First-principles data

PBE0-1/3 run on ordered In₀.₅Al₀.₅BN₂ in Pmm2, neutral aluminum-site vacancy (V_Al), supercell size: 32 atoms (remark: doubtful) finished: theoretical widest gap near the Fermi level = 2.817 eV
DD-r2SCANH run on HgGa₂S₂Se₂ in P1, cadmium substituting for mercury (Cd_Hg), substitution level 1/5 finished: theoretical widest gap near the Fermi level = 2.566 eV, theoretical gap between filled and empty levels = 2.566 eV